| Formula | Case | Functional | Remark | Saddle-point energy relative to the isolated reactants [eV] | ETS(inhibited) − ETS(uninhibited), each at its best site [eV] | Reaction energy to the adsorbed products, relative to the separated reactants [eV] |
|---|---|---|---|---|---|---|
| bare Mo(110) | reaction Mo(C6H6)2 → C12H11Mo* + H* (by C-H scission) at a full inhibitor layer of (dimethylamino)trimethylsilane (bound by SiMe3(NMe2) → SiC5H14N* + ½ H2; 2.0 per nm²), less one molecule per cell,, 1.54 nm² cell | rev-vdW-DF2//r2SCAN+rVV10 | not checked against measurements; a structure isn't fully relaxed | -2.65 | 0.28 | -3.26 |